| Compound | System | Functional | Remark | Thermodynamic charge-state transition energy (+1/0) from the valence band top of ZnO [eV] |
|---|---|---|---|---|
| O vacancy in the interfacial region between an amorphous Al2O3 film and the ZnO(11-20) substrate | 4.2 Å into the amorphous Al2O3 from interface 2, at a site bonded to 3 Al | HISS | one site in one model; a metastable level in HSE06; the same calculation in HSE06 missed its lab check | 3.28 |